Relaxed structures from a DFT study of an SnS-type monolayer of SnSiS2 (Si and S above, Sn and S below)

They can include metastable forms, forms that only their symmetry keeps from distorting, and reference structures, such as a clean host or a free molecule. Many lattices were held, and may come from another functional.

A free-standing sheet (2 S, 1 Si and 1 Sn atoms), relaxed in r2SCAN+rVV10 with the lattice free:
4
Lattice="4.7337 0 0 0 3.5597 0 0 0 17" pbc="T T F"
Sn 2.921 1.78 7.139
S 4.716 0 7.644
S 2.096 1.78 9.602
Si 0.595 0 9.862

A free-standing sheet (2 S, 1 Si and 1 Sn atoms), relaxed in r2SCAN+rVV10:
4
Lattice="4.7337 0 0 0 3.5597 0 0 0 17" pbc="T T F"
Sn 2.582 1.78 7.296
S 0.215 0 7.501
Si 0.215 0 9.682
S 2.582 1.78 9.765

A free-standing sheet (2 S, 1 Si and 1 Sn atoms), relaxed in r2SCAN+rVV10:
4
Lattice="4.7337 0 0 0 3.5597 0 0 0 17" pbc="T T F"
Sn 2.922 1.78 7.118
S 4.716 0 7.623
S 2.095 1.78 9.581
Si 0.595 0 9.841

A free-standing sheet (2 S, 1 Si and 1 Sn atoms), relaxed in r2SCAN+rVV10:
4
Lattice="4.7337 0 0 0 3.5597 0 0 0 17" pbc="T T F"
Sn 2.03 1.78 7.058
S 0.231 0 7.671
S 2.438 1.78 9.596
Si 0.896 0 9.921

A free-standing sheet (2 S, 1 Si and 1 Sn atoms), relaxed in r2SCAN+rVV10:
4
Lattice="4.7337 0 0 0 3.5597 0 0 0 17" pbc="T T F"
S 1.185 0 7.063
Sn 2.934 1.78 7.917
Si 0.179 0 9.019
S 1.296 1.78 10.001

A free-standing sheet (2 S, 1 Si and 1 Sn atoms), relaxed in r2SCAN+rVV10 with the lattice free:
4
Lattice="3.9165 0 0 0 3.9165 0 0 0 17" pbc="T T F"
Sn 2.136 1.958 7.119
S 0.178 0 7.611
S 2.136 1.958 9.663
Si 0.178 0 9.852

A free-standing sheet (2 S, 1 Si and 1 Sn atoms), relaxed in r2SCAN+rVV10 with the lattice free:
4
Lattice="3.9826 0.0117 0 0.0117 3.9826 0 0 0 17" pbc="T T F"
Sn 2.24 2.06 7.121
S 0.119 3.91 7.614
S 1.994 1.814 9.652
Si 0.377 0.196 9.858

A free-standing sheet (2 S, 1 Si and 1 Sn atoms), relaxed in r2SCAN+rVV10:
4
Lattice="4.7337 0 0 0 3.5597 0 0 0 17" pbc="T T F"
Sn 2.582 1.899 7.295
S 0.215 3.537 7.533
Si 0.215 0.313 9.706
S 2.582 1.371 9.711

A free-standing sheet (2 S, 1 Si and 1 Sn atoms), relaxed in r2SCAN+rVV10 while held at one point of the path of reversal:
4
Lattice="4.7337 0 0 0 3.5597 0 0 0 17" pbc="T T F"
Sn 1.877 1.78 7.018
S 0.197 0 7.741
S 2.56 1.78 9.529
Si 0.961 0 9.941

A free-standing sheet (2 S, 1 Si and 1 Sn atoms), relaxed in r2SCAN+rVV10:
4
Lattice="4.7337 0 0 0 3.5597 0 0 0 17" pbc="T T F"
Sn 2.243 1.78 7.138
S 0.448 0 7.643
S 3.068 1.78 9.602
Si 4.569 0 9.862

A free-standing sheet (2 S, 1 Si and 1 Sn atoms), relaxed in r2SCAN with the lattice free:
4
Lattice="4.8425 0 0 0 3.5603 0 0 0 17" pbc="T T F"
Sn 3.015 1.78 7.088
S 4.809 0 7.585
S 2.119 1.78 9.532
Si 0.622 0 9.794

A free-standing sheet (2 S, 1 Si and 1 Sn atoms), relaxed in r2SCAN:
4
Lattice="4.8425 0 0 0 3.5603 0 0 0 17" pbc="T T F"
Sn 2.641 1.78 7.313
S 0.22 0 7.494
Si 0.22 0 9.664
S 2.641 1.78 9.763

A free-standing sheet (2 S, 1 Si and 1 Sn atoms), relaxed in r2SCAN:
4
Lattice="4.8425 0 0 0 3.5603 0 0 0 17" pbc="T T F"
Sn 3.016 1.78 7.125
S 4.809 0 7.624
S 2.119 1.78 9.569
Si 0.622 0 9.833

A free-standing sheet (2 S, 1 Si and 1 Sn atoms), relaxed in r2SCAN:
4
Lattice="4.8425 0 0 0 3.5603 0 0 0 17" pbc="T T F"
Sn 2.051 1.78 7.058
S 0.262 0 7.663
S 2.475 1.78 9.597
Si 0.935 0 9.917

A free-standing sheet (2 S, 1 Si and 1 Sn atoms), relaxed in r2SCAN:
4
Lattice="4.8425 0 0 0 3.5603 0 0 0 17" pbc="T T F"
S 1.223 0 7.071
Sn 2.987 1.78 7.924
Si 0.197 0 9.011
S 1.317 1.78 9.994

A free-standing sheet (2 S, 1 Si and 1 Sn atoms), relaxed in r2SCAN with the lattice free:
4
Lattice="3.9417 0 0 0 3.9417 0 0 0 17" pbc="T T F"
Sn 2.15 1.971 7.138
S 0.179 0 7.592
S 2.15 1.971 9.675
Si 0.179 0 9.83

A free-standing sheet (2 S, 1 Si and 1 Sn atoms), relaxed in r2SCAN with the lattice free:
4
Lattice="4.0156 0.011 0 0.011 4.0156 0 0 0 17" pbc="T T F"
Sn 2.268 2.086 7.137
S 0.119 3.941 7.597
S 1.998 1.816 9.661
Si 0.383 0.201 9.839

A free-standing sheet (2 S, 1 Si and 1 Sn atoms), relaxed in r2SCAN:
4
Lattice="4.8425 0 0 0 3.5603 0 0 0 17" pbc="T T F"
Sn 2.641 1.99 7.334
S 0.22 3.54 7.526
Si 0.22 0.326 9.679
S 2.641 1.264 9.696

A free-standing sheet (2 S, 1 Si and 1 Sn atoms), relaxed in r2SCAN while held at one point of the path of reversal:
4
Lattice="4.8425 0 0 0 3.5603 0 0 0 17" pbc="T T F"
Sn 1.89 1.78 7.016
S 0.218 0 7.746
S 2.601 1.78 9.522
Si 1.014 0 9.942

A free-standing sheet (2 S, 1 Si and 1 Sn atoms), relaxed in r2SCAN:
4
Lattice="4.8425 0 0 0 3.5603 0 0 0 17" pbc="T T F"
Sn 2.268 1.78 7.147
S 0.474 0 7.644
S 3.163 1.78 9.591
Si 4.66 0 9.853

A free-standing sheet (2 S, 1 Si and 1 Sn atoms), relaxed in PBEsol with the lattice free:
4
Lattice="4.4312 0 0 0 3.6106 0 0 0 17" pbc="T T F"
Sn 2.645 1.805 7.085
S 0.052 0 7.538
S 2.033 1.805 9.594
Si 0.506 0 9.782

A free-standing sheet (2 S, 1 Si and 1 Sn atoms), relaxed in PBEsol:
4
Lattice="4.4312 0 0 0 3.6106 0 0 0 17" pbc="T T F"
Sn 2.417 1.805 7.279
S 0.201 0 7.49
Si 0.201 0 9.712
S 2.417 1.805 9.785

A free-standing sheet (2 S, 1 Si and 1 Sn atoms), relaxed in PBEsol:
4
Lattice="4.4312 0 0 0 3.6106 0 0 0 17" pbc="T T F"
Sn 2.645 1.805 7.152
S 0.053 0 7.604
S 2.033 1.805 9.661
Si 0.506 0 9.848

A free-standing sheet (2 S, 1 Si and 1 Sn atoms), relaxed in PBEsol:
4
Lattice="4.4312 0 0 0 3.6106 0 0 0 17" pbc="T T F"
S 1.09 0 7.027
Sn 2.776 1.805 7.909
Si 0.143 0 9.042
S 1.228 1.805 10.022

A free-standing sheet (2 S, 1 Si and 1 Sn atoms), relaxed in PBEsol with the lattice free:
4
Lattice="3.8941 0 0 0 3.8941 0 0 0 17" pbc="T T F"
Sn 2.124 1.947 7.162
S 0.177 0 7.573
S 2.124 1.947 9.71
Si 0.177 0 9.82

A free-standing sheet (2 S, 1 Si and 1 Sn atoms), relaxed in PBEsol with the lattice free:
4
Lattice="3.9398 0.0129 0 0.0129 3.9398 0 0 0 17" pbc="T T F"
Sn 2.19 2.012 7.165
S 0.139 3.887 7.57
S 2.003 1.825 9.708
Si 0.349 0.171 9.822

A free-standing sheet (2 S, 1 Si and 1 Sn atoms), relaxed in PBEsol:
4
Lattice="4.4312 0 0 0 3.6106 0 0 0 17" pbc="T T F"
Sn 2.417 1.842 7.27
S 0.201 3.593 7.503
Si 0.201 0.228 9.726
S 2.417 1.558 9.766

A free-standing sheet (2 S, 1 Si and 1 Sn atoms), relaxed in PBEsol while held at one point of the path of reversal:
4
Lattice="4.4312 0 0 0 3.6106 0 0 0 17" pbc="T T F"
Sn 1.937 1.805 7.071
S 0.158 0 7.66
S 2.409 1.805 9.604
Si 0.734 0 9.888

A free-standing sheet (2 S, 1 Si and 1 Sn atoms), relaxed in PBEsol:
4
Lattice="4.4312 0 0 0 3.6106 0 0 0 17" pbc="T T F"
Sn 2.189 1.805 7.152
S 0.35 0 7.604
S 2.801 1.805 9.66
Si 4.328 0 9.848

A free-standing sheet (2 S, 1 Si and 1 Sn atoms), relaxed in LDA with the lattice free:
4
Lattice="4.2742 0 0 0 3.6202 0 0 0 17" pbc="T T F"
Sn 2.521 1.81 7.063
S 0.063 0 7.561
S 1.992 1.81 9.578
Si 0.476 0 9.798

A free-standing sheet (2 S, 1 Si and 1 Sn atoms), relaxed in LDA:
4
Lattice="4.2742 0 0 0 3.6202 0 0 0 17" pbc="T T F"
Sn 2.331 1.81 7.251
S 0.194 0 7.521
Si 0.194 0 9.748
S 2.331 1.81 9.758

A free-standing sheet (2 S, 1 Si and 1 Sn atoms), relaxed in LDA:
4
Lattice="4.2742 0 0 0 3.6202 0 0 0 17" pbc="T T F"
Sn 2.52 1.81 7.132
S 0.062 0 7.631
S 1.993 1.81 9.647
Si 0.476 0 9.868

A free-standing sheet (2 S, 1 Si and 1 Sn atoms), relaxed in LDA:
4
Lattice="4.2742 0 0 0 3.6202 0 0 0 17" pbc="T T F"
S 1.038 0 7.028
Sn 2.692 1.81 7.886
Si 0.121 0 9.066
S 1.201 1.81 10.02

A free-standing sheet (2 S, 1 Si and 1 Sn atoms), relaxed in LDA with the lattice free:
4
Lattice="3.8412 0 0 0 3.8412 0 0 0 17" pbc="T T F"
Sn 2.095 1.921 7.116
S 0.175 0 7.632
S 2.095 1.921 9.663
Si 0.175 0 9.868

A free-standing sheet (2 S, 1 Si and 1 Sn atoms), relaxed in LDA with the lattice free:
4
Lattice="3.8864 0.0126 0 0.0126 3.8864 0 0 0 17" pbc="T T F"
Sn 2.157 1.981 7.13
S 0.133 3.831 7.62
S 1.987 1.811 9.669
Si 0.34 0.164 9.86

A free-standing sheet (2 S, 1 Si and 1 Sn atoms), relaxed in LDA:
4
Lattice="4.2742 0 0 0 3.6202 0 0 0 17" pbc="T T F"
Sn 2.331 1.84 7.228
S 0.194 3.579 7.547
S 2.331 1.609 9.73
Si 0.194 0.212 9.773

A free-standing sheet (2 S, 1 Si and 1 Sn atoms), relaxed in LDA while held at one point of the path of reversal:
4
Lattice="4.2742 0 0 0 3.6202 0 0 0 17" pbc="T T F"
Sn 1.953 1.81 7.083
S 0.148 0 7.65
S 2.322 1.811 9.612
Si 0.629 3.619 9.875

A free-standing sheet (2 S, 1 Si and 1 Sn atoms), relaxed in LDA:
4
Lattice="4.2742 0 0 0 3.6202 0 0 0 17" pbc="T T F"
Sn 2.142 1.81 7.132
S 0.326 0 7.631
S 2.67 1.81 9.647
Si 4.187 0 9.868

A free-standing sheet (8 S, 4 Si and 4 Sn atoms), loosely relaxed in r2SCAN+rVV10:
16
Lattice="9.4674 0 0 0 7.1193 0 0 0 17" pbc="T T F"
Sn 7.062 1.655 6.84
Sn 2.327 5.214 6.84
S 4.196 3.425 6.951
S 8.93 6.985 6.951
S 0.615 3.401 7.744
S 5.35 6.961 7.743
Sn 2.077 1.238 8.172
Sn 6.811 4.798 8.172
Si 9.135 0.366 9.058
Si 4.401 3.925 9.058
S 7.457 1.793 9.495
S 2.724 5.353 9.495
Si 5.543 0.439 9.93
Si 0.81 3.999 9.93
S 3.894 2.117 10.153
S 8.628 5.677 10.153

A free-standing sheet (8 S, 4 Si and 4 Sn atoms), loosely relaxed in r2SCAN+rVV10:
16
Lattice="9.4674 0 0 0 7.1193 0 0 0 17" pbc="T T F"
Sn 2.776 1.661 6.905
Sn 7.51 5.221 6.904
S 8.784 0.447 7.057
S 4.05 4.007 7.057
S 4.948 0.293 7.644
S 0.214 3.853 7.644
Sn 6.795 2.104 7.964
Sn 2.062 5.663 7.964
Si 0.171 0.225 9.098
Si 4.905 3.785 9.098
S 1.926 1.671 9.385
S 6.66 5.231 9.385
Si 0.337 3.311 9.883
Si 5.071 6.871 9.884
S 8.178 1.608 10.132
S 3.444 5.167 10.133
